Computed values

[rev-vdW-DF2] clean ZrN(100), ordered monolayer of the thiol C6H6S (R-SH → RS* + ½ H2, R = phenyl), 4.77 molecules/nm², 2 per cell (remark: this kind of calculation missed its lab check): adlayer thickness from the outermost atom of the uncoated surface to that of the adsorbates, disregarding hydrogen = 6.0 Å
[rev-vdW-DF2] pristine Pt(111), ordered monolayer of the thiol C12H23F3S (R-SH → RS* + ½ H2, R = 12,12,12-trifluorododecyl), 3.75 molecules/nm², 1 per cell (remark: this kind of calculation missed its lab check): adlayer thickness from the outermost atom of the uncoated surface to that of the adsorbates, disregarding hydrogen = 13.5 Å
[rev-vdW-DF2] clean GaN(101̄0), ordered monolayer of the thiol C2H6S (R-SH → RS* + H*, R = ethyl, H* on a surface anion), 4.06 molecules/nm², 2 per cell (remark: this kind of calculation missed its lab check): adlayer thickness from the outermost atom of the uncoated surface to that of the adsorbates, disregarding hydrogen = 3.5 Å
[rev-vdW-DF2] pristine Co(0001), ordered monolayer of the carboxylic acid C8H8O2 (R-COOH → RCOO* + ½ H2, R = benzyl), 3.17 molecules/nm², 1 per cell (remark: this kind of calculation missed its lab check): adlayer thickness from the outermost atom of the uncoated surface to that of the adsorbates, disregarding hydrogen = 6.3 Å
[rev-vdW-DF2] clean RuAl(110), ordered monolayer of the carboxylic acid C12H25NO2 (R-COOH → RCOO* + ½ H2, R = 11-aminoundecyl), 3.19 molecules/nm², 2 per cell (remark: this kind of calculation missed its lab check; r2SCAN+rVV10's magnetism here may be an artefact): adlayer thickness from the outermost atom of the uncoated surface to that of the adsorbates, disregarding hydrogen = 10.9 Å
[rev-vdW-DF2] pristine Ta(110), ordered monolayer of the amine C12H27N (R-NH2 → RNH2*, R = dodecyl), 5.21 molecules/nm², 2 per cell (remark: this kind of calculation missed its lab check): adlayer thickness from the outermost atom of the uncoated surface to that of the adsorbates, disregarding hydrogen = 16.5 Å
[rev-vdW-DF2] pristine Ni(111), ordered monolayer of the sulfonic acid C12H26O3S (R-SO3H → RSO3* + ½ H2, R = dodecyl), 3.85 molecules/nm², 1 per cell (remark: this kind of calculation missed its lab check): adlayer thickness from the outermost atom of the uncoated surface to that of the adsorbates, disregarding hydrogen = 12.8 Å
[rev-vdW-DF2] pristine Ir(111), ordered monolayer of the alcohol C18H38O (R-OH → RO* + ½ H2, R = octadecyl), 3.93 molecules/nm², 1 per cell (remark: this kind of calculation missed its lab check): adlayer thickness from the outermost atom of the uncoated surface to that of the adsorbates, disregarding hydrogen = 17.2 Å
[rev-vdW-DF2] bare CoSi2(111), ending in a Si-Co-Si trilayer, ordered monolayer of the thiol C10H5F17S (R-SH → RS* + ½ H2, R = 1H,1H,2H,2H-perfluorodecyl), 2.73 molecules/nm², 1 per cell (remark: this kind of calculation missed its lab check): adlayer thickness from the outermost atom of the uncoated surface to that of the adsorbates, disregarding hydrogen = 11.7 Å
[rev-vdW-DF2] bare NiAl(110), ordered monolayer of the alkyne C10H18 (R-C≡CH → RCC* + ½ H2, R = octyl), 4.33 molecules per nm², 1 per cell (remark: this kind of calculation missed its lab check): adlayer thickness from the outermost atom of the uncoated surface to that of the adsorbates, disregarding hydrogen = 9.8 Å
[rev-vdW-DF2] pristine Pd(111), ordered monolayer of the phosphonic acid C4H11O3P (R-PO(OH)2 → RPO3H* + ½ H2, R = butyl), 3.81 molecules/nm², 1 per cell (remark: this kind of calculation missed its lab check; r2SCAN+rVV10's magnetism here may be an artefact): adlayer thickness from the outermost atom of the uncoated surface to that of the adsorbates, disregarding hydrogen = 6.1 Å
[rev-vdW-DF2] clean AlN(101̄0), ordered monolayer of the thiol C4H10S (R-SH → RS* + H*, R = butyl, H* on a surface anion), 3.24 molecules/nm², 1 per cell (remark: this kind of calculation missed its lab check): adlayer thickness from the outermost atom of the uncoated surface to that of the adsorbates, disregarding hydrogen = 5.3 Å
[rev-vdW-DF2] pristine Al(111), ordered monolayer of the thiol C10H5F17S (R-SH → RS* + ½ H2, R = 1H,1H,2H,2H-perfluorodecyl), 3.63 molecules/nm², 1 per cell (remark: this kind of calculation missed its lab check): adlayer thickness from the outermost atom of the uncoated surface to that of the adsorbates, disregarding hydrogen = 14.2 Å
[rev-vdW-DF2] pristine Rh(111), ordered monolayer of the phosphonic acid C6H7O3P (R-PO(OH)2 → RPO3H* + ½ H2, R = phenyl), 3.22 molecules/nm², 1 per cell (remark: this kind of calculation missed its lab check): adlayer thickness from the outermost atom of the uncoated surface to that of the adsorbates, disregarding hydrogen = 6.9 Å
[rev-vdW-DF2] pristine Nb(110), ordered monolayer of the thiol C4H10S (R-SH → RS* + ½ H2, R = butyl), 3.72 molecules/nm², 2 per cell (remark: this kind of calculation missed its lab check): adlayer thickness from the outermost atom of the uncoated surface to that of the adsorbates, disregarding hydrogen = 5.9 Å
[rev-vdW-DF2] bare SnO₂(110) in the rutile structure, ordered monolayer of the thiol C11H24OS (R-SH → RS* + H*, R = 11-hydroxyundecyl, H* on a surface anion), 3.11 molecules/nm², 2 per cell (remark: this kind of calculation missed its lab check; sensitive to the slab's thickness): adlayer thickness from the outermost atom of the uncoated surface to that of the adsorbates, disregarding hydrogen = 8.7 Å
[rev-vdW-DF2] pristine Ru(0001), ordered monolayer of the thiol C6HF5S (R-SH → RS* + ½ H2, R = pentafluorophenyl), 3.17 molecules/nm², 2 per cell (remark: this kind of calculation missed its lab check; a ring has leant over, and binds through its carbons): adlayer thickness from the outermost atom of the uncoated surface to that of the adsorbates, disregarding hydrogen = 5.9 Å
[rev-vdW-DF2] pristine Cu(100), ordered monolayer of the phosphonic acid C6H2F5O3P (R-PO(OH)2 → RPO3H* + ½ H2, R = pentafluorophenyl), 3.16 molecules/nm², 2 per cell (remark: this kind of calculation missed its lab check): adlayer thickness from the outermost atom of the uncoated surface to that of the adsorbates, disregarding hydrogen = 8.3 Å
[rev-vdW-DF2] pristine Ag(111), ordered monolayer of the carboxylic acid C7H6O2 (R-COOH → RCOO* + ½ H2, R = phenyl), 3.97 molecules/nm², 2 per cell (remark: this kind of calculation missed its lab check): adlayer thickness from the outermost atom of the uncoated surface to that of the adsorbates, disregarding hydrogen = 6.7 Å
[rev-vdW-DF2] bare Mo₂N(001) in its β phase, ordered monolayer of the amine C6H7N (R-NH2 → RNH2*, R = phenyl), 3.69 molecules/nm², 2 per cell (remark: this kind of calculation missed its lab check; r2SCAN+rVV10's magnetism here may be an artefact; a ring has leant over, and binds through its carbons): adlayer thickness from the outermost atom of the uncoated surface to that of the adsorbates, disregarding hydrogen = 3.9 Å
[rev-vdW-DF2] bare monoclinic ZrO2(001), ordered monolayer of the phosphonic acid C18H39O3P (R-PO(OH)2 → RPO3H* + H*, R = octadecyl, H* on a surface anion), 3.73 molecules per nm², 1 per cell (remark: this kind of calculation missed its lab check; includes a rearrangement of the surface): adlayer thickness from the outermost atom of the uncoated surface to that of the adsorbates, disregarding hydrogen = 17.2 Å
[rev-vdW-DF2] hydroxylated wurtzite ZnO(0001), with 5.6 bridging OH per nm², ordered monolayer of the silanetriol C12H28O3Si (O-H* + R-Si(OH)3 → O-Si(OH)2R* + H2O, R = dodecyl), 3.7 molecules/nm², 2 per cell (remark: this kind of calculation missed its lab check; the polar slab has an unscreened field; the silanes aren't cross-linked; protons moved, so the layer isn't quite the equation's product; includes a rearrangement of the surface): adlayer thickness from the outermost atom of the uncoated surface to that of the adsorbates, disregarding hydrogen = 12.0 Å
[rev-vdW-DF2] bare monoclinic WO₃(001) substrate, ordered monolayer of the phosphonic acid C6H6F9O3P (R-PO(OH)2 → RPO3H* + H*, R = 1H,1H,2H,2H-perfluorohexyl, H* on a surface anion), 3.69 molecules/nm², 2 per cell (remark: this kind of calculation missed its lab check; protons moved, so the layer isn't quite the equation's product): adlayer thickness from the outermost atom of the uncoated surface to that of the adsorbates, disregarding hydrogen = 9.3 Å
[rev-vdW-DF2] bare (101) surface of anatase TiO₂, ordered monolayer of the sulfonic acid C10H5F17O3S (R-SO3H → RSO3* + H*, R = 1H,1H,2H,2H-perfluorodecyl, H* on a surface anion), 2.07 molecules/nm², 2 per cell (remark: this kind of calculation missed its lab check): adlayer thickness from the outermost atom of the uncoated surface to that of the adsorbates, disregarding hydrogen = 9.9 Å
[rev-vdW-DF2] β-phase Si₃N₄(0001) (areal densities: OH 6.0 nm⁻², NH 6.0 nm⁻²), ordered monolayer of the aminosilane C10H12F5NSi (O-H* + R-SiMe2(NMe2) → O-SiMe2R* + HNMe2, R = pentafluorophenyl), 2 molecules/nm², 1 per cell (remark: this kind of calculation missed its lab check): adlayer thickness from the outermost atom of the uncoated surface to that of the adsorbates, disregarding hydrogen = 4.9 Å